Calculated properties

compound & symmetry & system & theory & remark & electron affinity [eV] & measured \\
\hline
HfSTe & - & free-standing 2D crystal, biaxial strain ε$_∥$ = +2.4% & GGA-PBE & - & 4.57 & - \\
NaCl-type AgCl & - & (1 1 0)-oriented surface, 3.9 Å thin film & GGA-PBEsol & - & 4.33 & AgCl (Fm-3m): electron affinity = 3 eV \\
LaSH & P4/nmm & (100) surface, 12.2 Å film & revPBE+D3(BJ) & - & 2.81 & - \\
monoclinic InGaO$_3$ & C2/m & (1 0 0)-oriented surface, 12.7 Å thin film & LDA & - & 5.28 & - \\
zinc-blende CdTe & F-43m & (110) surface, 11.7 Å film & r²SCAN & - & 3.87 & CdTe (cubic, F-43m): electron affinity = 4.28 eV \\
SnSb$_2$Te$_4$ & - & free-standing 2D crystal, biaxial strain ε$_∥$ = +1% & rVV10 & - & 4.47 & - \\
WSSe & - & Cr$_{W}$ in a sheet, 25% Cr-doped & GGA-PBEsol & doubtful & 3.88 & - \\
InGa5Te5Se & - & sheet & GGA-PBEsol & doubtful & 4.05 & - \\
Sc3In2N5 & Immm & (010) surface, 4.6 Å film & GGA-PBEsol & - & 3.03 & - \\
rhombohedral Be$_3$ZnS$_2$Te$_2$ & R3m & (11$\bar{2}$0)-oriented surface, 5.8 Å thin film & GGA-PBE & - & 4.06 & - \\
cubic GeTe & Fm-3m & (100) surface, 12.0 Å film & r²SCAN & doubtful: the cells may differ in a second way, such as a distortion that only some of them made, so their differences needn't come from the stated change & 3.83 & GeTe (R3m): electron affinity = 4.2 eV (2e+20 carriers per cm³, from Al-Al2O3-GeTe junction, tunnelling) \\
W2S3Se & P2/m & sheet, 2 layers & LDA & - & 3.90 & - \\
cassiterite (SnO$_2$) & - & (1 0 0)-oriented surface, 11.9 Å thin film & GGA-PBEsol & - & 6.58 & SnO2 (P42/mnm): electron affinity = 4.8 eV \\
HgZn5Te6 & Cm & (010) surface, 13.0 Å film & PBEsol+D3 & - & 3.69 & - \\
C & - & Si$_{C}$ in a sheet, biaxial ε$_∥$ = +3.2%, doping level 1 in 32 & LDA & - & 4.51 & - \\
NaCl-type MgSe & - & (0 0 1)-oriented surface, 10.9 Å thin film & r²SCAN & - & 2.97 & - \\
beta-Si$_3$N$_4$ & - & (0001)-oriented surface, 4.4 Å thin film & HSE06@PBE & - & 4.21 & Si3N4 (amorphous): electron affinity = 2.1 eV \\
rutile GeO$_2$ & - & (1 0 0)-oriented surface, 6.6 Å thin film & TPSS & - & 5.85 & - \\
monoclinic Hf$_2$ZrSe$_6$ & C2/m & free-standing 2D crystal, 1 ML & LDA & - & 5.34 & - \\
trigonal BiYO$_3$ & P3m1 & (11$\bar{2}$0)-oriented surface, 7.5 Å thin film & HSE06@PBE & - & 1.47 & - \\
monoclinic ZnSiO$_3$ & C2/m & (1 0 0)-oriented surface, 5.9 Å thin film & GGA-PBE & - & 4.09 & - \\
rhombohedral GaAlO$_3$ & R$\bar{3}$ & (0001)-oriented surface, 4.4 Å thin film & LDA & - & 3.48 & - \\
zinc-blende BP & - & (1 1 0)-oriented surface, 11.2 Å thin film & WC & - & 5.17 & - \\
monoclinic ZnSnO$_3$ & C2/m & (0 0 1)-oriented surface, 12.0 Å thin film & GGA-PBE & - & 6.11 & - \\
B1 AlN & - & (0 0 1)-oriented surface, 10.1 Å thin film & r²SCAN & - & 1.09 & AlN (wurtzite, P63mc): electron affinity = 1.9 eV (298 K) \\
monoclinic Sr$_2$MgB$_2$O$_6$ & C2/m & (1 0 0)-oriented surface, 11.8 Å thin film & r²SCAN & - & 0.66 & - \\
trigonal ordered InSe$_{0.5}$S$_{0.5}$ & P3m1 & free-standing 2D crystal, thickness of 4 layers & PBEsol+D3(BJ) & doubtful & 5.26 & - \\
monoclinic ordered In$_{0.75}$Ga$_{0.25}$Se$_{0.75}$S$_{0.25}$ & Pm & free-standing 2D crystal, 1 ML & r2SCAN+rVV10 & doubtful & 4.24 & - \\
zinc-blende GaAs & F$\bar{4}$3m & (1 1 0)-oriented surface, 16.0 Å thin film & HSE06@PBE & - & 3.74 & electron affinity = 4.07 eV (single crystal, (110) face, photoelectric threshold minus gap) \\
tetragonal LiScO$_2$ & P4$_1$2$_1$2 & (0 0 1)-oriented surface, 4.9 Å thin film & r²SCAN & - & 1.36 & - \\
rhombohedral Sb$_2$Se$_2$Te & R3m & free-standing 2D crystal, 1 ML & PBE0@PBE & doubtful & 4.27 & - \\
orthorhombic AgLiS & Cmcm & (1 0 0)-oriented surface, 4.5 Å thin film & HSE06@PBE & - & 2.89 & - \\